First-principles data

Formula; Symmetry; System; Theory; Remark; ΔEf [eV]
GaAl6As6Sb; Cm; neutral As vacancy (site 3 of 6), 42-atom cell, from the pure elements; PET-OMat-S+D3(BJ) (machine-learned potential); -; 3.76
TiCu2Al; P2/m; neutral Ti-on-Al antisite, 36-atom cell, from the pure elements; HSE06 hybrid DFT; doubtful: it includes the strain energy of another functional's geometry; 0.51
ScHfPt6; P4/mmm; neutral missing hafnium atom, supercell size: 32 atoms, reference: pure elements; GGA-PBEsol; -; 5.51
LaCoGa6; P4/mmm; neutral antisite gallium on the lanthanum sublattice, supercell size: 32 atoms, reference: pure elements; r2SCAN meta-GGA; doubtful: the cell's symmetry or starting geometry may have kept it from a lower structure; 4.23
Ta2RuCoSi2; R-3m; neutral Ru interstitial, 24-atom cell, from the pure elements; r²SCAN+SOC; doubtful: it includes the strain energy of another functional's geometry; -2.10
Zr2B; R3m; neutral missing zirconium atom (site 2 of 4), 24-site supercell, μ_Zr at the Zr-rich limit; r2SCAN meta-GGA; -; 4.08
SrPtTeO6; P312; neutral xenon interstitial defect, supercell size: 27 atoms, reference: pure elements; PET-MAD-S 1.6 (machine-learned potential); -; 5.70
In3AsSb2; Cm; neutral As-on-Sb antisite (next to 5 In and 1 Sb), 24-atom cell, from the pure elements; HSE06 hybrid DFT; doubtful: it includes the strain energy of another functional's geometry; -0.10
LuH2Br; -; neutral H vacancy (10-fold site) in a sheet, 32-atom cell, from the pure elements; HSE06 hybrid DFT; doubtful: it includes the strain energy of another functional's geometry; 1.20
ScAgP2O7; C2; neutral P vacancy, 33-atom cell, from the pure elements; GGA-PBEsol; -; 11.44
Cd3Zn4O7; R3m; neutral missing zinc atom (site 3 of 4), supercell size: 42 atoms, reference: pure elements; AM05; doubtful: it includes the strain energy of another functional's geometry; 5.54
Zr3Pd4Sb4; P1; neutral Sb vacancy (site 3 of 4), 33-atom cell, from the pure elements; PET-OMat-S (machine-learned potential); -; 2.54
Ga6N5P; R3; neutral antisite phosphorus on the gallium sublattice (site 4 of 4), supercell size: 24 atoms, reference: pure elements; r²SCAN+D4; doubtful: it includes the strain energy of another functional's geometry; 3.92
BaLa2Se3; P-3m1; neutral missing selenium atom (next to 3 Ba and 3 La), supercell size: 24 atoms, reference: pure elements; PET-MAD-S 1.6 (machine-learned potential); -; 5.08
LaInAl; P-6m2; neutral antisite aluminum on the lanthanum sublattice, supercell size: 36 atoms, reference: pure elements; PET-OMAD-S (machine-learned potential); doubtful: the cell's symmetry or starting geometry may have kept it from a lower structure; 1.36
TeP2O6F2; P-3; neutral missing fluorine atom, supercell size: 33 atoms, reference: pure elements; rev-vdW-DF2; -; 4.92